scheelite-type RbIO<sub>4</sub>
functional: r2SCAN
net spin moment: 0.00 μ_B/atom

Li2HfMoO6 (R3)
functional: r2SCAN
ΔE<sub>f</sub>: -2.67 eV atom⁻¹

Tl<sub>2</sub>ZnSnTe<sub>4</sub> (I-42m)
functional: r²SCAN+rVV10
calculated E<sub>g</sub>: 0.53 eV

(10-12) BaCu<sub>2</sub>GeS<sub>4</sub> surface (P3<sub>1</sub>21)
functional: HSE06, as a correction to r²SCAN+rVV10
remark: about 0.3 eV less on a face of like energy
HSE06-calculated ionization energy (IE): 5.49 eV
EA (HSE06, most stable surface): 3.07 eV

HfZr<sub>4</sub>N<sub>6</sub> (C2/m)
functional: PBEsol
mass density: 7.56 g cm⁻³
energy above the lowest-energy combination of other phases: 23 meV per atom
electronic density of states at the Fermi level N(E<sub>F</sub>): 0.23 per eV per atom

HfTaN (P3m1)
functional: r2SCAN
volume per atom: 14.3 Å3/atom

Fe<sub>4</sub>Zn (Fmmm)
functional: r2SCAN
bulk modulus B<sub>0</sub>: 152 GPa

(021) Cu<sub>2</sub>NiO<sub>3</sub> surface (Pmmn), slab: large
functional: r2SCAN
H adsorption energy (r2SCAN): -1.146 eV